rhombohedral LiSi8 (R3m) | r2SCAN meta-GGA | mass density: 2.32 g/cm^3 | atomization energy per atom: 4.25 eV per atom | N(E_F): 0.267 per eV per atom